Simulation summary

Task: estimate the r2SCAN+D3(BJ)-ATM result for WMoTa₂Si₂C₆ (Cm, no. 8).
Answer: volume 12.3 A^3/atom

Q: What does PET-MAD-S 1.6 (machine-learned potential) give for Zn₅Au (P6̄2m, no. 189)?
A: The heat of formation is -0.13 eV atom⁻¹.

Q: What does N12 give for Y5Ti3N8 (R-3m) (-1.6% uniaxial strain along [1-100])?
A: The volume is 11.9 A^3/atom.

Task: estimate the r2SCAN result for MoNb₃Hf₂N₆ (Amm2, no. 38) (-3% isotropic strain within the (001) plane).
Answer: calculated band gap 0.00 eV

Q: What does EV93 give for CuAlSnSe4 (Imma)?
A: The electron effective mass is 0.14 mₑ.

Q: What does r2SCAN+D3(BJ) give for C₄H₆O₂ (Fdd2, no. 43)?
A: The electron effective mass is 1.67 mₑ.

Task: estimate the PET-MAD-S 1.6 (machine-learned potential) result for Hf2Ti2IrCu (P4/mmm).
Answer: VRH shear modulus G 63.42 GPa, Young's modulus (Voigt–Reuss–Hill average) 165.4 GPa, C11 208.3 GPa, C12 110.6 GPa, C13 113.0 GPa and C33 179.0 GPa

Q: What does r2SCAN give for TiPbAs₂O₈ (C2/m, no. 12) (+4.5% biaxial (010) strain at constant perpendicular cell length)?
A: The strain energy per atom is 19.13 meV atom⁻¹ and the mean in-plane stress σ_∥ (positive = tensile) is 4.838 GPa.

Task: estimate the PBEsol+SOC result for PdAg (P21/m) (on the lattice of AuAg).
Answer: electronic density of states near the Fermi level (within about 0.2 eV) 0.524 states/eV per atom

Q: What does MACE-MPA-0 (machine-learned potential) give for AuWZr₂ (P4/mmm, no. 123)?
A: The heat of formation is -0.24 eV atom⁻¹.

Q: What does PET-OMat-S (machine-learned potential) give for Bi₄IrCo₃Ti₄ (P4̄3m, no. 215) (remark: without LO-TO splitting)?
A: The highest Γ-point phonon frequency is 269 cm-1.

Task: estimate the PBEsol result for L12 AlFe₃ (remark: doubtful).
Answer: mean magnitude of the group velocity on the Fermi surface 2.730 10⁵ m/s

Q: What does sX-LDA give for K₄Na₂PBi (P6̄m2, no. 187)?
A: The calculated minimum direct band gap is 0.151 eV.

Task: estimate the HISS result for Ni₈As₂P (C2/m, no. 12) (+1.6% biaxial (001) strain at constant perpendicular cell length).
Answer: calculated band gap 0.00 eV

Q: What does r2SCAN+rVV10 give for MoTiW₂Te₈ (P3m1, no. 156) (uniaxial strain ε = +1.6% along [11̄00])?
A: The volume is 26.6 A^3/atom.

Task: estimate the MACE-MPA-0 (machine-learned potential) result for CuCoTi (I4mm, no. 107) (remark: without LO-TO splitting).
Answer: highest Γ-point phonon frequency 270 cm-1